crystal & symmetry & case & functional & remark & result \\
\hline
AlGa3Zr & P4/mmm & - & DFT (PBE) & - & net magnetic moment μ 0.00 μB per atom \\
Mn2Sb3V & P6322 & - & r2SCAN meta-GGA & - & net magnetic moment μ 1.63 μB per atom \\
Cu6NiS7 & R3 & pair: Cu Ni & PET-OMATPES, in a cluster expansion on structures that the potential relaxed and DFT didn't & - & antisite fraction at 1000 K from an MLIP-based cluster expansion 85.6 %; ordering energy from an MLIP-based cluster expansion 3 meV per atom \\
Ag4Ba3Cu2Ge6 & I4/mmm & - & r2SCAN meta-GGA & - & net magnetic moment μ 0.00 μB per atom \\
CO2Ti3 & Immm & - & DFT (PBE) & - & average volume per atom 10.1 Å³/atom \\
Tb2Ru2CuSi & C2/m & - & r2SCAN meta-GGA & 4f moments left out; the magnetic order is undecided & max. atomic moment 0.23 μ_B; magnetic polarization J 0.05 T; magnitude of the spin polarization at the Fermi level 10 %; energy gain of the FM state over the most stable alternative spin configuration 0.0 meV per magnetic atom \\
B2CIr6Nd & I4/mmm & - & r2SCAN+rVV10 & 4f moments left out & net magnetic moment μ 0.00 μB per atom \\
LiO4Os & I-4 & - & DFT (PBE) & - & enthalpy of formation -1.29 eV atom⁻¹ \\
Pt2IBr3 & Cc & - & HSE06+D3 & - & net magnetic moment μ 0.00 μB per atom \\
Eu2Pd2RhSi3 & Amm2 & - & r2SCAN meta-GGA & - & enthalpy of formation -0.90 eV atom⁻¹ \\
CCuFKO3 & Pmc21 & - & constrained RPA (on PBEsol's bands without spin) & - & interionic electron-transfer cost normalised to the hopping-induced spread of the orbitals 1.25; cRPA U/W ratio of the frontier d bands 1.24; on-site Coulomb repulsion U in the frontier d bands from constrained RPA 2.1 eV \\
La6Ni6P17 & I-43m & - & r2SCAN meta-GGA & - & average volume per atom 18.3 Å³/atom \\
EuZn2P2 & P-3m1 & - & r2SCAN meta-GGA & - & enthalpy of formation -0.86 eV atom⁻¹ \\
BiNiReO6 & P21 & - & r2SCAN+U & - & net magnetic moment μ 0.00 μB per atom \\
Be12C7Mn2 & R-3 & - & r2SCAN meta-GGA & - & max. atomic moment 3.07 μ_B; magnetic polarization J 0.00 T; energy gain of the FM state over the most stable alternative spin configuration -371 meV per magnetic atom \\
Li4O3Rb2 & C2/m & - & r2SCAN+U & - & average volume per atom 13.4 Å³/atom \\